{"compound": "MnMgOS", "space_group": "No. 8", "system": "uniaxially strained by +3.6% along [100]", "method": "B3LYP", "computed band gap [eV]": 2.07}